Computed values

| Crystal | Symmetry | Case | Method | Remark | Result |
|---|---|---|---|---|---|
| cubic Y₂O₃ | Ia-3 | defect pair of the O vacancy and an Al atom occupying an Y lattice site (V_{O}–Al_{Y}), charge +1, spin 1/2, on the Y site with 6 O at a mean 2.28 Å, about C1 symmetry, nucleus: O with 4 Y at 2.21 to 2.35 Å, 2.21 Å from the atom with the most spin | PBEsol on HSE06 geometries | the sign means little, as η is near 1 | e²qQ/h for ¹⁷O 0.74 MHz |
| m-ZrO₂ | - | defect pair of a Si atom occupying a Zr lattice site and a N atom occupying an O lattice site (Si_{Zr}–N_{O}), charge +2, spin 1/2, on the O site with 3 Zr at a mean 2.09 Å, about C1 symmetry, nucleus: O with 3 Zr at 2.05 to 2.15 Å, 2.69 Å from the atom with the most spin | PBEsol on HSE06 geometries | the sign means little, as η is near 1 | e²qQ/h for ¹⁷O 0.70 MHz |
| HfSiO4 | I41/amd | Ti on Hf's site, charge -1, spin 1/2, about D2d symmetry, nucleus: O with 1 Si at 1.62 Å and 2 Hf at 2.12 to 2.25 Å, 4.05 Å from the atom with the most spin, mean of 8 alike | PBEsol on HSE06 geometries | the sign means little, as η is near 1 | e²qQ/h for ¹⁷O -2.58 MHz |
| ordered Hf₀.₅Zr₀.₅O₂ | Pc | defect pair of a Si atom occupying a Hf lattice site and a C atom occupying an O lattice site (Si_{Hf}–C_{O}), polar orthorhombic phase, Hf and Zr in alternate (001) planes, charge +1, spin 1/2, on the O site with 2 Hf and 1 Zr at a mean 2.11 Å, about C1 symmetry, nucleus: O with 2 Zr at 2.02 to 2.16 Å and 1 Hf at 2.08 Å, 2.78 Å from the atom with the most spin | r2SCAN on HSE06 geometries | - | e²qQ/h for ¹⁷O 1.40 MHz; site spin magnetisation (Voronoi-cell integration) 0.025 electrons |
| θ-Al₂O₃ | - | defect pair of a N atom occupying an O lattice site and a N atom occupying an O lattice site (N_{O}–N_{O}), charge -1, spin 1/2, on the O site with 3 Al at a mean 1.79 Å and the O site with 3 Al at a mean 1.79 Å, about C2h symmetry, nucleus: O with 4 Al at 1.80 to 2.05 Å, 2.79 Å from the atom with the most spin, mean of 4 alike | r2SCAN on HSE06 geometries | this charge is never the stable one | e²qQ/h for ¹⁷O 1.19 MHz; site spin magnetisation (Voronoi-cell integration) -0.003 electrons |
| rutile GeO2 | P42/mnm | As on Ge's site next to interstitial H, charge +1, spin 1/2, about C1 symmetry, nucleus: O with 2 Ge at 1.87 to 1.90 Å and 1 As at 1.97 Å, 1.97 Å from the atom with the most spin | r2SCAN on HSE06 geometries | this charge is never the stable one | e²qQ/h for ¹⁷O 7.99 MHz; site spin magnetisation (Voronoi-cell integration) 0.080 electrons |
| ZnO | - | defect pair of a Na atom occupying a Zn lattice site and a Cu atom occupying a Zn lattice site (Na_{Zn}–Cu_{Zn}), charge 0, spin 1, about Cs symmetry, nucleus: O with 1 Cu at 1.93 Å and 3 Zn at 1.99 to 2.02 Å, 1.93 Å from the atom with the most spin | r2SCAN on HSE06 geometries | - | e²qQ/h for ¹⁷O 1.24 MHz; site spin magnetisation (Voronoi-cell integration) 0.105 electrons |
| monoclinic HfO₂ | P2₁/c | defect pair of a Sr atom occupying a Hf lattice site and a S atom occupying an O lattice site (Sr_{Hf}–S_{O}), charge -1, spin 1/2, on the O site with 3 Hf at a mean 2.08 Å, about C1 symmetry, nucleus: O with 3 Hf at 2.09 to 2.15 Å, 2.56 Å from the atom with the most spin | HSE06 hybrid DFT | this charge is never the stable one; the sign means little, as η is near 1 | e²qQ/h for ¹⁷O 1.44 MHz; asymmetry parameter η 0.97 |
| hexagonal La₂O₃ | - | defect pair of a H interstitial and a N atom occupying an O lattice site (Hᵢ–N_{O}), charge -1, spin 1/2, on the O site with 6 La at a mean 2.73 Å, about C3v symmetry, nucleus: O with 4 La at 2.33 to 2.42 Å, 3.82 Å from the atom with the most spin, mean of 3 alike | r2SCAN on HSE06 geometries | this charge is never the stable one | e²qQ/h for ¹⁷O 0.72 MHz; site spin magnetisation (Voronoi-cell integration) 0.040 electrons |
| quartz (SiO₂) | P3₂21 | defect pair of a Na interstitial and a C atom occupying an O lattice site (Naᵢ–C_{O}), charge 0, spin 1/2, about C1 symmetry, nucleus: O with 2 Si at 1.61 to 1.62 Å, 2.79 Å from the atom with the most spin | r2SCAN on HSE06 geometries | - | e²qQ/h for ¹⁷O -5.00 MHz; site spin magnetisation (Voronoi-cell integration) 0.031 electrons |
| MgO | Fm-3m | Ga on Mg's site next to a vacancy of O, charge 0, spin 1/2, about C4v symmetry, nucleus: O with 6 Mg at 2.10 to 2.11 Å, 4.51 Å from the atom with the most spin, mean of 4 alike | r2SCAN on HSE06 geometries | the sign means little, as η is near 1 | e²qQ/h for ¹⁷O -0.20 MHz |
| rutile SnO₂ | P4₂/mnm | defect pair of a Zn atom occupying a Sn lattice site and a N atom occupying an O lattice site (Zn_{Sn}–N_{O}), charge 0, spin 1/2, about C1 symmetry, nucleus: O with 1 N at 1.34 Å, 1 Zn at 2.15 Å and 1 Sn at 2.27 Å, part of the defect, 1.34 Å from the atom with the most spin | HSE06 hybrid DFT | the sign means little, as η is near 1 | e²qQ/h for ¹⁷O -12.0 MHz; asymmetry parameter η 0.97 |
| bixbyite In₂O₃ | Ia-3 | defect pair of a Mo atom occupying an In lattice site and a Ga atom occupying an In lattice site (Mo_{In}–Ga_{In}), charge +1, spin 1, on the In site with 6 O at a mean 2.18 Å and the In site with 6 O at a mean 2.19 Å, about C1 symmetry, nucleus: O with 1 Mo at 2.00 Å, 1 Ga at 2.24 Å and 2 In at 2.24 to 2.27 Å, 2.0 Å from the atom with the most spin | PBEsol on HSE06 geometries | not a gapped ground state in this method; the sign means little, as η is near 1 | e²qQ/h for ¹⁷O 2.22 MHz |
| ZrSiO4 | I41/amd | interstitial H next to interstitial H, charge -1, spin 1/2, about C1 symmetry, nucleus: O with 1 Si at 1.61 Å and 2 Zr at 2.18 to 2.19 Å, 2.19 Å from the atom with the most spin | r2SCAN on HSE06 geometries | this charge is never the stable one | e²qQ/h for ¹⁷O -2.62 MHz; site spin magnetisation (Voronoi-cell integration) 0.025 electrons |
| monoclinic InGaZnO₄ | P2/m | defect pair of a W atom occupying an In lattice site and a N atom occupying an O lattice site (W_{In}–N_{O}), Ga and Zn ordered in rows, charge +1, spin 1/2, on the In site with 6 O at a mean 2.19 Å and the O site with 1 Ga and 3 In at a mean 2.15 Å, about Cs symmetry, nucleus: O with 1 Ga at 1.96 Å and 3 In at 2.18 to 2.22 Å, 4.09 Å from the atom with the most spin, mean of 2 alike | r2SCAN on HSE06 geometries | sensitive to the k-mesh | e²qQ/h for ¹⁷O -1.48 MHz; site spin magnetisation (Voronoi-cell integration) 0.009 electrons |
| InP | - | defect pair of the In vacancy and an O atom occupying a P lattice site (V_{In}–O_{P}), charge -1, spin 1/2, about Cs symmetry, nucleus: O with 3 In at 2.18 Å, part of the defect, 4.82 Å from the atom with the most spin | r2SCAN on HSE06 geometries | - | e²qQ/h for ¹⁷O 6.84 MHz; site spin magnetisation (Voronoi-cell integration) 0.001 electrons |